{"compound": "triclinic Pd₆SnTi₃", "space_group": "P1̄, No. 2", "method": "DFT-r2SCAN", "electrons per atom (filled shells, Sn 5p)": 2.9, "band centre from the Fermi level (filled shells, Sn 5p) [eV]": -3.89}
{"compound": "ScRu6Ge6", "space_group": "P6/mmm", "method": "DFT-r2SCAN", "electrons per atom (filled shells, Sc 3d)": 1.8, "band centre from the Fermi level (filled shells, Sc 3d) [eV]": -2.52, "electrons per atom (filled shells, Ru 4d)": 7.4, "band centre from the Fermi level (filled shells, Ru 4d) [eV]": -2.66, "electrons per atom (filled shells, Ge 4s)": 1.4, "band centre from the Fermi level (filled shells, Ge 4s) [eV]": -9.30}
{"compound": "Hf4VIn3", "space_group": "P4/mmm", "method": "DFT-r2SCAN", "electrons per atom (filled shells, In 5p)": 2.3, "band centre from the Fermi level (filled shells, In 5p) [eV]": -3.12}
{"compound": "orthorhombic CaO₃Sn₂", "space_group": "Pnma, No. 62", "method": "r2SCAN+rVV10", "electrons per atom (filled shells, Sn 5s)": 1.5, "band centre from the valence band top (filled shells, Sn 5s) [eV]": -4.60, "electrons per atom (filled shells, Sn 5p)": 1.4, "band centre from the valence band top (filled shells, Sn 5p) [eV]": -3.05, "electrons per atom (filled shells, O 2p)": 5.1, "band centre from the valence band top (filled shells, O 2p) [eV]": -3.20}
{"compound": "tetragonal FeInRh₂", "space_group": "P4/mmm, No. 123", "method": "DFT-r2SCAN", "electrons per atom (filled shells, In 5p)": 2.2, "band centre from the Fermi level (filled shells, In 5p) [eV]": -4.05}
{"compound": "HfCo6Zn5", "space_group": "Cmmm", "method": "DFT-r2SCAN", "electrons per atom (filled shells, Hf 5d)": 3.6, "band centre from the Fermi level (filled shells, Hf 5d) [eV]": -2.56, "electrons per atom (filled shells, Co 3d)": 8.0, "band centre from the Fermi level (filled shells, Co 3d) [eV]": -1.86, "electrons per atom (filled shells, Zn 3d)": 9.9, "band centre from the Fermi level (filled shells, Zn 3d) [eV]": -7.17}
{"compound": "tetragonal Ir₂LaSn₂", "space_group": "P4/nmm, No. 129", "method": "DFT-r2SCAN", "electrons per atom (filled shells, La 5d)": 2.0, "band centre from the Fermi level (filled shells, La 5d) [eV]": -2.51, "electrons per atom (filled shells, La 4f)": 0.2, "band centre from the Fermi level (filled shells, La 4f) [eV]": -1.71, "electrons per atom (filled shells, Ir 5d)": 8.2, "band centre from the Fermi level (filled shells, Ir 5d) [eV]": -2.58}
{"compound": "rhombohedral C₂Na₂O₆Pb", "space_group": "R3̄, No. 148", "method": "DFT-r2SCAN", "electrons per atom (filled shells, Pb 6s)": 1.9, "band centre from the valence band top (filled shells, Pb 6s) [eV]": -5.35, "electrons per atom (filled shells, Pb 6p)": 0.8, "band centre from the valence band top (filled shells, Pb 6p) [eV]": -4.18, "electrons per atom (filled shells, C 2p)": 1.4, "band centre from the valence band top (filled shells, C 2p) [eV]": -6.05}
{"compound": "triclinic C₁₈H₁₂CuS₁₂", "space_group": "P1̄, No. 2", "method": "r2SCAN+rVV10", "electrons per atom (filled shells, Cu 3d)": 9.5, "band centre from the Fermi level (filled shells, Cu 3d) [eV]": -3.39, "electrons per atom (filled shells, C 2p)": 3.1, "electrons per atom (filled shells, H 1s)": 0.7, "band centre from the Fermi level (filled shells, H 1s) [eV]": -6.31, "electrons per atom (filled shells, S 3p)": 4.0}
{"compound": "monoclinic Ca₂Te₆Y₃", "space_group": "C2/m, No. 12", "method": "r2SCAN+rVV10", "electrons per atom (filled shells, Y 4d)": 2.0, "electrons per atom (filled shells, Te 5s)": 1.7, "band centre from the Fermi level (filled shells, Te 5s) [eV]": -12.12, "electrons per atom (filled shells, Te 5p)": 4.8, "band centre from the Fermi level (filled shells, Te 5p) [eV]": -3.71}
{"compound": "rhombohedral HfLi₄Pa₃Se₈", "space_group": "R3̄m, No. 166", "method": "DFT-r2SCAN", "electrons per atom (filled shells, Pa 6d)": 2.6, "electrons per atom (filled shells, Pa 5f)": 1.8, "band centre from the Fermi level (filled shells, Pa 5f) [eV]": -1.00, "electrons per atom (filled shells, Hf 5d)": 2.8, "electrons per atom (filled shells, Se 4p)": 4.6, "band centre from the Fermi level (filled shells, Se 4p) [eV]": -4.04}
{"compound": "monoclinic K₃NpS₆Zr₂", "space_group": "C2/m, No. 12", "method": "DFT-r2SCAN", "electrons per atom (filled shells, S 3p)": 4.8, "band centre from the Fermi level (filled shells, S 3p) [eV]": -4.23}
{"compound": "tetragonal Nb₂SnTa", "space_group": "P4/mmm, No. 123", "method": "DFT-r2SCAN", "electrons per atom (filled shells, Ta 5d)": 4.0, "band centre from the Fermi level (filled shells, Ta 5d) [eV]": -1.94, "electrons per atom (filled shells, Nb 4d)": 4.3, "band centre from the Fermi level (filled shells, Nb 4d) [eV]": -2.14, "electrons per atom (filled shells, Sn 5s)": 1.2, "band centre from the Fermi level (filled shells, Sn 5s) [eV]": -8.48}
{"compound": "orthorhombic Ga₄MoTi₃", "space_group": "Pmn2₁, No. 31", "method": "DFT-r2SCAN", "electrons per atom (filled shells, Ga 4p)": 2.3, "band centre from the Fermi level (filled shells, Ga 4p) [eV]": -3.36}
{"compound": "cubic CuFeScZr", "space_group": "F4̄3m, No. 216", "method": "DFT-r2SCAN", "electrons per atom (filled shells, Sc 3d)": 1.9, "band centre from the Fermi level (filled shells, Sc 3d) [eV]": -1.76, "electrons per atom (filled shells, Zr 4d)": 3.3, "band centre from the Fermi level (filled shells, Zr 4d) [eV]": -1.92, "electrons per atom (filled shells, Fe 3d)": 6.9, "band centre from the Fermi level (filled shells, Fe 3d) [eV]": -1.48}
{"compound": "RhPaTiO6", "space_group": "P42nm", "method": "DFT-r2SCAN", "electrons per atom (filled shells, Rh 4d)": 7.2, "band centre from the valence band top (filled shells, Rh 4d) [eV]": -2.30, "electrons per atom (filled shells, Pa 6d)": 1.5, "band centre from the valence band top (filled shells, Pa 6d) [eV]": -4.67, "electrons per atom (filled shells, Pa 5f)": 1.5, "band centre from the valence band top (filled shells, Pa 5f) [eV]": -2.91}
{"compound": "tetragonal CePa₈", "space_group": "I4/mmm, No. 139", "method": "DFT-r2SCAN", "electrons per atom (filled shells, Pa 5f)": 1.6, "band centre from the Fermi level (filled shells, Pa 5f) [eV]": -1.05}
{"compound": "trigonal AgO₈P₂Sb", "space_group": "P3̄, No. 147", "method": "DFT-r2SCAN", "electrons per atom (filled shells, P 3p)": 1.1, "band centre from the valence band top (filled shells, P 3p) [eV]": -6.00, "electrons per atom (filled shells, O 2p)": 5.0, "band centre from the valence band top (filled shells, O 2p) [eV]": -3.74}
{"compound": "monoclinic SeTe₂Zn₃", "space_group": "Cc, No. 9", "method": "r2SCAN+rVV10", "electrons per atom (filled shells, Se 4p)": 5.2, "band centre from the valence band top (filled shells, Se 4p) [eV]": -2.98}
{"compound": "monoclinic AlAu₆Sn", "space_group": "C2/m, No. 12", "method": "DFT-r2SCAN", "electrons per atom (filled shells, Au 5d)": 9.7, "band centre from the Fermi level (filled shells, Au 5d) [eV]": -4.63, "electrons per atom (filled shells, Al 3p)": 2.3, "band centre from the Fermi level (filled shells, Al 3p) [eV]": -4.52, "electrons per atom (filled shells, Sn 5s)": 1.7, "band centre from the Fermi level (filled shells, Sn 5s) [eV]": -6.82}
{"compound": "orthorhombic FeLa₅Zn₂", "space_group": "Pbam, No. 55", "method": "DFT-r2SCAN", "electrons per atom (filled shells, La 5d)": 2.5, "band centre from the Fermi level (filled shells, La 5d) [eV]": -1.30, "electrons per atom (filled shells, La 4f)": 0.2, "band centre from the Fermi level (filled shells, La 4f) [eV]": -0.93, "electrons per atom (filled shells, Fe 3d)": 6.7, "band centre from the Fermi level (filled shells, Fe 3d) [eV]": -2.02}
{"compound": "tetragonal ClF₂HgRb", "space_group": "P4/mmm, No. 123", "method": "DFT-r2SCAN", "electrons per atom (filled shells, Rb 4p)": 6.0, "band centre from the valence band top (filled shells, Rb 4p) [eV]": -9.35, "electrons per atom (filled shells, Hg 5d)": 9.9, "band centre from the valence band top (filled shells, Hg 5d) [eV]": -5.01, "electrons per atom (filled shells, Cl 3p)": 5.7, "band centre from the valence band top (filled shells, Cl 3p) [eV]": -2.47}
{"compound": "AgSbH2Cl8", "space_group": "C2/m", "method": "r2SCAN+rVV10", "electrons per atom (filled shells, Ag 4d)": 9.9, "band centre from the valence band top (filled shells, Ag 4d) [eV]": -1.72, "electrons per atom (filled shells, Sb 5s)": 1.3, "band centre from the valence band top (filled shells, Sb 5s) [eV]": -11.26, "electrons per atom (filled shells, Sb 5p)": 2.2, "electrons per atom (filled shells, H 1s)": 0.4}
{"compound": "cubic Cl₆TeTl₂", "space_group": "Fm3̄m, No. 225", "method": "r2SCAN+rVV10", "electrons per atom (filled shells, Tl 6s)": 2.0, "band centre from the valence band top (filled shells, Tl 6s) [eV]": -3.62, "electrons per atom (filled shells, Tl 6p)": 0.7, "electrons per atom (filled shells, Te 5s)": 2.0, "band centre from the valence band top (filled shells, Te 5s) [eV]": -10.50, "electrons per atom (filled shells, Te 5p)": 2.6}